{"compound": "fluorinated monoclinic HfO2(-111) surface (18.3 F/nm²)", "system": "O atom (bonded to H and C, and to Hf of the surface; donating an H bond to F) of intact adsorbed EtOH, surface coverage 0.76 nm⁻²", "method": "r2SCAN+rVV10", "remark": "the surface is metastable, as it has a lower form; a bond of the surface opens", "interatomic distance between bonded O and H atoms [Å]": 0.98, "interatomic distance between bonded O and C atoms [Å]": 1.47, "adsorbate–surface O–Hf bond length [Å]": 2.23, "H-bond distance between its own H and the accepting F atom [Å]": 1.62, "z − z(top heavy atom of the adsorbate-free surface) [Å]": 0.0}
{"compound": "OH-terminated amorphous Ta2O5 (4.7 OH nm⁻²)", "system": "surface O atom (bonded to H and Ta, and to Hf of the adsorbate; 0.9 Å below the adsorbate-free surface's top heavy atom; one of 2 alike) beside the adsorbed product of the step O-HfCl3* + H2O → O-HfCl2(OH)* + HCl (earlier: HfCl4 binds at O-H and loses Cl as HCl), surface coverage 0.79 nm⁻²", "method": "r2SCAN+rVV10", "remark": "one small patch, and a learned potential made the glass; the surface is metastable, as it has a lower form; the product may have lower forms", "interatomic distance between bonded O and H atoms [Å]": 0.97, "interatomic distance between bonded O and Ta atoms [Å]": 2.09, "substrate–adsorbate bond distance d(O–Hf) [Å]": 2.16}
{"compound": "bare a-InGaZnO4", "system": "surface O atom (bonded to H, Ga and In; 0.1 Å below the adsorbate-free surface's top heavy atom) beside reacted hexafluoroacetylacetone (enol) (split into C5HF6O2 (on In and Zn) and H (on O)), surface coverage 0.86 nm⁻²", "method": "r2SCAN+rVV10", "remark": "one small patch, and a learned potential made the glass; other products may be lower", "interatomic distance between bonded O and H atoms [Å]": 0.97, "interatomic distance between bonded O and Ga atoms [Å]": 1.88, "interatomic distance between bonded O and In atoms [Å]": 2.13}
{"compound": "SiO2(101) (α-cristobalite, single SiOH: 4.9 nm⁻²)", "system": "surface O atom (bonded to H and Si, and to W of the adsorbate; donating an H bond to O; 0.1 Å below the adsorbate-free surface's top heavy atom) beside the adsorbed product of the step O-WCl4* + H2O → O-WCl3(OH)* + HCl (earlier: WCl5 binds at O-H and loses Cl as HCl), surface coverage 0.61 nm⁻²", "method": "r2SCAN+rVV10", "remark": "the product may have lower forms", "interatomic distance between bonded O and H atoms [Å]": 0.98, "interatomic distance between bonded O and Si atoms [Å]": 1.68, "substrate–adsorbate bond distance d(O–W) [Å]": 2.30, "H-bond distance between its own H and the accepting O atom [Å]": 1.99}